[PET-OMat-S (machine-learned potential)] CuTaVO6 (P1) (remark: not the ground state; doubtful: the cells may differ in a second way, such as a distortion that only some of them made, so their differences needn't come from the stated change): cell volume per atom = 12.1 A^3/atom
[r2SCAN+rVV10] ZrNbNiP (P21/m), (010) surface, 5.3 Å film: electron work function = 3.73 eV